Task: estimate the DFT (PBEsol) result for WAl4C5 [R-3m].
Answer: density of states N(E) averaged over approximately E_F ± 0.2 eV 0.423 states/eV per atom

Q: What does r2SCAN meta-GGA give for 1T-CrS2?
A: The density of states N(E) averaged over approximately E_F ± 0.2 eV is 0.482 states/eV per atom, the Fermi-surface average of v_F is 4.079 10⁵ m/s, the spin polarization around the Fermi energy is 67.14 % and the maximum atom-resolved spin moment is 2.551 μB.